Calculated properties

Crystal & Space group & Theory & Lowest optical phonon frequency at Γ (imaginary shown as negative) [cm-1] \\
\hline
Pd₇Al & I4/mmm, #139 & GFN1-xTB (tight binding) & 75.41 \\